When MgV₂Rh₂ (#139) is calculated with GGA-PBEsol, the mass density is 7.99 g/cm^3 and the total DOS at the Fermi energy is 0.73 per eV per atom.